Calculated properties

amorphous oxide of In and Ga in the atomic ratio 3:1, O atom (bonded to 3 In; 1.68 Å from the defect) at interstitial H (charge +1; as a hydroxyl; nearest metals Ga at 2.3 Å, In at 2.6 Å, In at 2.8 Å, In at 3.0 Å and In at 3.0 Å); DFT (r2SCAN) (remark: such values missed their lab check; a learned potential made the glass); nuclear quadrupole coupling constant C_Q of ¹⁷O 2.75 MHz; asymmetry parameter η of the electric field gradient tensor 0.61